compound	space group	system	method	result
V2Co2Au	P4/mbm, no. 127	197Au Mössbauer parameters	r²SCAN	gold quadrupole splitting Δ 1.29 mm/s; principal EFG component V_zz at the Au site 12.2 ×10²¹ V/m²; (V_xx − V_yy)/V_zz at the Au site 0.00
Ti3FeAl3Si2	P-62m, no. 189	-	r²SCAN+SOC	MAE per unit volume -0.063 MJ/m³; magnetic anisotropy energy (MAE) -0.052 meV per magnetic atom